DFT results

Compound  Symmetry  Case  Method  Remark  Defect formation energy [eV]
Sr2Cu3Se2O2  I4/mmm, no. 139  neutral Cu interstitial, 36-site supercell, all Δμ = 0 relative to the elemental phases  HSE  doubtful: it includes the strain energy of another functional's geometry  1.16
Ag3O  P-31m, no. 162  neutral missing O atom, 24-atom supercell, O-rich conditions  HSE  doubtful: it includes the strain energy of another functional's geometry  0.20
Ba2TaAs3  Cmcm, no. 63  neutral missing Ba atom, 24-site supercell, all Δμ = 0 relative to the elemental phases  PET-OMat-S (machine-learned potential)  -  2.31
Hf2NbAl  P4/mmm, no. 123  neutral antisite Al on the Hf sublattice, 32-site supercell, all Δμ = 0 relative to the elemental phases  HSE  doubtful: it includes the strain energy of another functional's geometry  -0.99